First-principles data

r²SCAN+U predicts that BaCoNpO5 [C2/c] has an energy above the convex hull of 56 meV per atom, a density of 6.59 g cm⁻³ and a formation energy E_f calculated with spin–orbit coupling (SOC) of -2.826 eV per atom.
r²SCAN+rVV10 gives AuLaOSe [P21] an a-axis electron effective mass of 0.42 m₀, an effective electron mass in the b direction of 0.96 m₀ and an effective electron mass along c* of 5.5 m₀.
r²SCAN+rVV10 shifted to the HSE06 gap predicts that AcIPt [P-3m1] has an ordinary refractive index at 589 nm of 4.06 and a refractive index at 589 nm for light polarized along c of 2.68.
r²SCAN predicts that LaS2 [Pnma] has a bulk modulus B_0 of 71 GPa.
r²SCAN gives GaLa2Pt3Sn4 [P-4m2] a Sn 5p PDOS at E_F (states/eV/Sn atom) of 0.26.
r²SCAN predicts that NiYZn4 [Pmma] has a real dielectric function ε_1(633 nm) of -3.0 and an ε_2 at 633 nm of 16.
r²SCAN+rVV10 predicts that CsAgNpSe3 [Cmcm] has a magnitude of the Np spin magnetic moment with spin-orbit coupling of 2.94 Bohr magnetons and a total spin moment M_spin with spin–orbit coupling (SOC) of 2.88 μB per formula unit.
r²SCAN predicts that Ca2Ir5Si2Sn [P4/mbm] has a Ca 3d PDOS at E_F (states/eV/Ca atom) of 0.10, an Ir 5d PDOS at E_F (states/eV/Ir atom) of 0.24, a Sn 5s PDOS at E_F (states/eV/Sn atom) of 0.056, a Sn 5p PDOS at E_F (states/eV/Sn atom) of 0.19 and a Si 3p PDOS at E_F (states/eV/Si atom) of 0.085.